Calculated properties

Compound & Symmetry & System & Theory & Remark & Result \\
\hline
amorphous In-Ga-O with In:Ga = 2:1 & - & O atom (bonded to 3 In and 1 Ga; 3.11 Å from the defect) at interstitial H (charge -1; as H on metal; nearest metals In at 2.0 Å, In at 2.0 Å, Ga at 3.0 Å, Ga at 3.2 Å and In at 3.5 Å) & DFT (r2SCAN) & such values missed their lab check; a learned potential made the glass; usually not the lowest form at this charge; includes a lasting rearrangement of the glass & quadrupole coupling C_Q of ¹⁷O 3.00 MHz; field-gradient asymmetry η 0.55 \\
HfSiO$_4$ & I4$_1$/amd & fluorine–titanium defect pair (F$_{\mathrm{O}}$–Ti$_{\mathrm{Hf}}$), charge 0, spin 1/2, about Cs symmetry, nucleus: Si with 4 O at 1.63 to 1.64 Å, 3.58 Å from the atom with the most spin & hybrid DFT (HSE06) & - & net spin on the atom (in its Voronoi cell) 0.001 electrons \\
V_O near the interface of m-ZrO$_2$ (001) over amorphous SiO$_2$ & - & 3.5 Å from interface 2 in a-SiO$_2$, coordinated by 2 Si & TASK & one site in one model; a nearby site is lower; a lower state of another sort isn't counted; includes a wider rearrangement of the stack; the same calculation in HSE06 missed its lab check & effective correlation energy U (charge +1) -1.80 eV \\
gaseous In(iPr)2 & - & name: diisopropylindium & G0W0@ωB97X-D3(BJ)//ωB97X-D3(BJ) & not checked against measurements & binding energy of occupied level 13 (counted from the highest, with levels of like energy grouped) 18.6 eV; binding energy of occupied level 14 (counted from the highest, with levels of like energy grouped) 22.1 eV; binding energy of occupied level 15 (counted from the highest, with levels of like energy grouped) 23.4 eV; binding energy of occupied level 16 (counted from the highest, with levels of like energy grouped) 23.7 eV; binding energy of occupied level 17 (counted from the highest, with levels of like energy grouped) 24.5 eV \\
GaN(0001) with three F for every four top Ga atoms & - & ligand transfer F* + Si(CH3)4 → CH3* + SiF(CH3)3, which hands CH3 to a top Ga atom (originally bonded to 3 N and 3 F), A = 1.40 nm² per surface cell & r2SCAN+rVV10 & the polar slab has an unscreened field & zero-point correction to the activation barrier (from the adsorbed state) -0.01 eV; zero-point correction to the transition-state energy (relative to the separated reactants) 0.01 eV; zero-point correction to the adsorption energy before reaction 0.02 eV \\
H interstitial near the nitrided SiO$_2$–4H-SiC(11-20) interface & - & distance to interface 1 = 2.1 Å, in a-SiO$_2$, CN(N) = 1 at q = +1, CN(Si) = 1 at q = -1 & TASK & one site in one model; one charge is only metastable; its rebonding leaves an atom further out short of a bond; its depth differs with its charge; the same calculation in HSE06 missed its lab check & transition level above valence band of 4H-SiC (+1/0) 3.03 eV \\
amorphous In-Zn-O with In:Zn = 5:1 & - & O atom (bonded to 4 In; to 3 In without the defect; 3.19 Å from the defect) at interstitial H (charge -1; as a hydroxyl; nearest metals In at 2.6 Å, In at 2.7 Å, In at 2.7 Å, In at 3.0 Å and In at 3.1 Å) & DFT (r2SCAN) & such values missed their lab check; a learned potential made the glass; it may ionize in a larger cell; metals trap two of the electrons, and in HSE06 such forms are almost never as stable as charge +1; includes a lasting rearrangement of the glass & quadrupole coupling C_Q of ¹⁷O -1.53 MHz; field-gradient asymmetry η 0.84 \\
Ni2Al3 & P-3m1 & dissolved Pt, rich limits set by the pure elements or spontaneous vacancies, ignoring other compounds & RPBE on r2SCAN geometries & the same calculation in r2SCAN missed its lab check & equilibrium activation energy of diffusion by Ni vacancies, from its most stable site (Ni-rich) 4.30 eV; equilibrium activation energy of diffusion by Ni vacancies, from its most stable site (Al-rich) 2.82 eV \\
cubic Y$_2$O$_3$ & Ia-3 & nitrogen–nitrogen defect pair (N$_{\mathrm{O}}$–N$_{\mathrm{O}}$), +2 charge state, S = 1, near-C2 symmetry & PBEsol on HSE06 geometries & such values missed their lab check; not corrected for spin contamination; values under 150 MHz may be the supercell's & zero-field splitting D (spin-spin part only) 17131 MHz; size of the zero-field splitting E (spin-spin part only) 101 MHz \\
(2×1)-reconstructed Ge(100) surface with each dimer atom capped by a single H & - & etch step (*Ge)2(*GeH)GeBr + HCl(g) → (*Ge)2GeBrCl + *GeH2 (HCl breaking the Ge-Ge dimer bond), 1.28 nm² slab model & r2SCAN+rVV10 & - & zero-point correction to the activation barrier (from the adsorbed state) -0.08 eV; zero-point correction to the transition-state energy (relative to the separated reactants) -0.05 eV; zero-point correction to the adsorption energy before reaction 0.03 eV; zero-point correction to the reaction energy (from the separated reactants to the product) 0.04 eV \\
reaction SiH3CH3* → CH3* + SiH3* on Si-terminated NbSi2(10-12) precovered with 7.8 CH3 per nm² & - & lateral cell area: 1.53 nm² & RPBE//rev-vdW-DF2 & the barrier may be far too high, as the path may not begin at the reactant's lowest pose; the surface itself rearranges; the layer rearranges into a higher form than its reference, and a lower one may exist; may include a further rebuilding of the surface; the clean surface was searched harder than the layer; only an estimate, as no saddle converged; it binds differently on the clean surface & energy of the transition state less that on the clean surface, both relative to the gas 1.29 eV \\
amorphous Ga-Zn-O with Ga:Zn = 5:1 & - & Zn atom (bonded to 5 O at 1.91 to 2.39 Å), quenched structure 7, no defects & LAK on r2SCAN geometries & such values missed their lab check; a learned potential made the glass; the sign means little, as η is near 1 & quadrupole coupling C_Q of ⁶⁷Zn -25.6 MHz \\
third transition state in the aqueous cleavage of the Si-O bond of Si(OH)2-O in the ring Si(OH)2O(SiH2O)3 (a cluster model of SiO2) by HF & - & 3 further explicit waters, etchant at 1 mol/L, associative path; at this point: H transfer & B3LYP-D4/C-PCM & - & Si-O distance (bond to the leaving group) 1.870 Å; magnitude of the imaginary frequency 550 cm-1 \\
dissociation of adsorbed cyclo[C(CH$_2$CH$_3$)(SiH)CHCHCHCH] into cyclo[C(CH$_2$CH$_3$)(Si)CHCHCHCH]* and H* on Co/Si-terminated CoSi$_2$(110) & - & - & rev-vdW-DF2 & - & Si-H distance in the transition state (breaking bond) 2.31 Å; magnitude of the transition state's imaginary frequency (rigid slab) 328 cm-1; net Bader charge on the adsorbate in the transition state 0.24 e; zero-point correction to the forward barrier -0.05 eV \\
WBr4I + HI → WBr3I2 + HBr TS (protolysis, gas phase) & - & doublet path & ωB97X-D3(BJ) & - & magnitude of the imaginary frequency 562 cm-1; total Hirshfeld charge on the first reactant's atoms -0.04 e; net spin population on the first reactant's atoms 0.97 \\
Ce_Zn-doped MgZnO$_2$ (Pmc21) at 6.25% site fraction, 1.3×10²¹ Ce/cm³ & - & non-SOC calculation, ordered alloy host at its undoped r2SCAN lattice constants, periodic neutral impurity array & TASK on r2SCAN geometries & not checked against measurements & mean energy of the lowest majority-spin Ce f level in the conduction band (above the valence band edge) 4.12 eV; bottom of the lowest majority-spin Ce f level in the conduction band (above the valence band edge) 4.11 eV; top of the lowest majority-spin Ce f level in the conduction band (above the valence band edge) 4.13 eV; filling of the lowest majority-spin Ce f level in the conduction band 100 %; share on Ce of the lowest majority-spin Ce f level in the conduction band 99 % \\
monoclinic ZrO$_2$ & - & fluorine replacing oxygen (F$_{\mathrm{O}}$), O site type: 3 × Zr at mean 2.09 Å, spin polarization 0 μB at q = +1 and 1 μB at q = 0 & hybrid DFT (HSE06) & the host also self-traps holes; such values missed their lab check & emission width at 0 K (hole capture at charge 0) 0.55 eV \\
amorphous SiO$_2$ slab bearing 4.1 OH per square nanometer of surface & - & band of the antisymmetric deformation of CH3 bonded to Si (4 modes per cell) at the reacting site after the step O-H* + SiMe3(OEt) → O-SiMe2(OEt)* + CH4, A$_{cell}$ = 1.5 nm² & rev-vdW-DF2 & not checked against measurements; one small patch, and a learned potential made the glass; the product may have lower forms & infrared intensity (per cell, field normal to the surface) 5.9 km/mol \\
clean InSb(110) & - & reaction Zn(CH3)2(g) → ZnCH3* + CH3* (dissociative adsorption; ZnCH3 goes to the Sb atom and CH3 to the In atom) at two bonded surface atoms (bare In and bare Sb), 1.80 nm² cell & RPBE//r2SCAN+rVV10 & not checked against measurements & adsorption energy before reaction (negative if bound) 0.27 eV; reaction energy (from the separated reactants to the product) 0.00 eV \\
amorphous phase of In-Ga-Zn-O with 1:2:1 cation stoichiometry & - & In atom (bonded to 5 O; 3.08 Å from the defect) at an O vacancy (charge +2; the missing O was bonded to 1 In, 1 Ga and 1 Zn; nearest metals Ga at 1.9 Å, Zn at 2.1 Å, In at 3.0 Å, In at 3.1 Å and In at 3.4 Å) & DFT (r2SCAN) & not checked against measurements; a learned potential made the glass; the structure isn't a minimum in HSE06; includes a lasting rearrangement of the glass; without the cell's charged background, about 0.2 eV higher per unit of positive charge; with the core hole its sign may differ & initial-state In 1s binding-energy shift (relative to its element's mean in the defect-free film) 0.46 eV; initial-state In 1s binding-energy shift (relative to the same atom without the defect) 0.60 eV \\
GaAs & - & sulfur–hydrogen defect pair (S$_{\mathrm{As}}$–H$_{\mathrm{i}}$), charge 0, C3v symmetry, local vibrational mode: the highest of 4, mainly a stretch of Ga-H & DFT (r2SCAN) & - & isotope shift of the harmonic wavenumber (D in place of the defect's H) -499.3 cm-1; harmonic H/D wavenumber ratio (D in place of the defect's H) 1.407 \\
low-density a-InGaZnO$_4$ model with ρ = 4.75 g·cm⁻³ & - & Ga atom (neighbours O at 1.85, 1.86, 1.86 and 1.86 Å; nearest metal In at 2.97 Å; 3.5 Å from the defect) at an O vacancy holding one H (charge 0; as H on metal; the missing O was bonded to 1 In, 1 Ga and 1 Zn; nearest metals In at 2.1 Å, Zn at 2.1 Å, Ga at 3.0 Å, Ga at 3.5 Å and Zn at 3.7 Å) & HSE06 on r2SCAN geometries & not checked against measurements; a learned potential made the glass; this method's Ga and In couplings were 30 to 70% too small in two measured radicals; the isotropic part lacks core polarization; this form is never the stable one in HSE06 & isotropic ⁶⁹Ga hyperfine coupling 47.3 MHz; principal ⁶⁹Ga hyperfine value (smallest in size) 46.3 MHz; principal ⁶⁹Ga hyperfine value (middle in size) 47.6 MHz; principal ⁶⁹Ga hyperfine value (largest in size) 48.1 MHz \\
4H-SiC & P6$_3$mc & silicon–silicon defect pair (Si$_{\mathrm{C}}$–Si$_{\mathrm{C}}$), 4H polytype, charge +1, spin 1/2, on the hexagonal site of C and the hexagonal site of C, about Cs symmetry, nucleus: Si with 2 C at 1.81 Å and 2 Si at 2.17 Å, 2.17 Å from the atom with the most spin & r2SCAN on HSE06 geometries & - & net spin on the atom (in its Voronoi cell) 0.135 electrons \\
SF$_6$ adsorbed at the fluorinated (10-10) face of wurtzite ZnO, 11.9 F per square nanometre & - & molecular adsorption, coverage 0.75 nm⁻² & RPBE-D3//r2SCAN+rVV10 & not checked against measurements; the surface is metastable, as it has a lower form & adsorption energy (negative if bound) -0.17 eV \\